Computed values

* ordered Mg₀.₅Hg₀.₅S (P4̄m2, no. 115), (001)-plane biaxial strain: -2%: PBE+D3 mean electron effective mass 0.16 m_e
* Al2PAs (P3m1), +2.4% biaxial strain in the (11-20) plane, other dimensions held: DFT (r2SCAN) mean electron effective mass 0.33 m_e